crystal	space group	system	method	result
ordered CaMg0.5Zn1.5	No. 194	Cu substitutional on Mg (CuMg), 1 of 6 replaced	r2SCAN	a-axis length 5.680 Å; c-axis lattice parameter 9.057 Å; doped-site bond distance d_avg, averaged over the 6 nearest neighbours 2.699 Å; volume change per atom -2.103 %
Ti5NbIr6	No. 71	-	r2SCAN	a-axis length 4.186 Å; b lattice parameter 7.019 Å; c-axis lattice parameter 12.24 Å; crystallographic density D_x 13.72 g/cc; ⟨d_NN⟩ 2.626 Å; smallest interatomic separation 2.580 Å
Hf2ZrS4Se2	P1	Ti substituting for Zr, 1 in 4	r2SCAN+D3(BJ)	a-axis length 3.664 Å; b lattice parameter 5.988 Å; c-axis lattice parameter 9.684 Å; doped-site bond distance d_avg, averaged over the 6 nearest neighbours 2.497 Å; volume change per atom -1.227 %
TaNb3VN5	Amm2	-	r2SCAN	a-axis length 2.838 Å; b lattice parameter 2.918 Å; c-axis lattice parameter 25.14 Å
IrCoGa2	No. 123	Rh substitutional on Co (RhCo), 1 of 8 replaced	PBEsol	a-axis length 2.956 Å; c-axis lattice parameter 5.845 Å; doped-site bond distance d_avg, averaged over the 8 nearest neighbours 2.538 Å; volume change per atom 1.054 %
selenium monosulfide	No. 19	Cl substitutional on S (ClS) (site 2 of 2), 1 of 16 replaced	rVV10	a-axis length 6.743 Å; b lattice parameter 7.531 Å; c-axis lattice parameter 8.383 Å; doped-site bond distance d_avg, averaged over the 2 nearest neighbours 2.757 Å; volume change per atom 1.207 %
Mo3VSe8	No. 187	-	r2SCAN+rVV10	a-axis length 3.315 Å; c-axis lattice parameter 26.05 Å
Bi2In2Sb2Te9	No. 8	-	r2SCAN+D3(BJ)	a-axis length 20.85 Å; b lattice parameter 4.306 Å; c-axis lattice parameter 14.22 Å; crystallographic density D_x 6.827 g/cc; ⟨d_NN⟩ 2.989 Å; angle β between the conventional lattice vectors a and c 129.0 °